According to DFT-HSE06, W4MoAl [#123] has a bulk modulus B0 of 278 GPa.
At the MACE-MPA-0 (machine-learned potential) level, SrMgZnIn2 [#119] shows a bulk modulus B0 of 35 GPa.
At the DFT-PBEsol level, Hg6S3Se2Te [#157] shows a bulk modulus B0 of 52 GPa.
At the DFT-PBEsol level, RhCu [Amm2] shows a bulk modulus B0 of 222 GPa.
At the SevenNet-0 (machine-learned potential) level, CrTiCoSi [#216] shows a bulk modulus B0 of 220 GPa.
According to PET-OMat-S+D3(BJ) (machine-learned potential), AlPS2Se2 [#5] has a bulk modulus B0 of 31 GPa.
According to WC, GaAlBAs3 [P3m1] has a bulk modulus B0 of 83 GPa.
According to AM05, TlInBi2S4 [#166] ((1,1) superlattice) has a bulk modulus B0 of 46 GPa.
At the DFT-HSE06 level, InGa2NAs2 [#44] shows a bulk modulus B0 of 88 GPa.
According to DFT-PBEsol, TaCoCu4 [F-43m] has a bulk modulus B0 of 209 GPa.
At the MACE-MPA-0 (machine-learned potential) level, BaSrMgAs2 [Cm] shows a bulk modulus B0 of 36 GPa.
According to PET-OMat-S (machine-learned potential), YCu3Al2 [P6/mmm] has a bulk modulus B0 of 96 GPa.
At the MACE-MPA-0 (machine-learned potential) level, Mg2Zn2Se3Te [Cm] shows a bulk modulus B0 of 44 GPa.
According to SevenNet-l3i5 (machine-learned potential), Cu2NiSiS4 [#121] (remark: not the ground state) has a bulk modulus B0 of 84 GPa.
According to DFT-PBEsol, V2Ru2CoPt3 [#69] has a bulk modulus B0 of 296 GPa.
At the HSE12 level, Cs2WO4 [#121] shows a bulk modulus B0 of 15 GPa.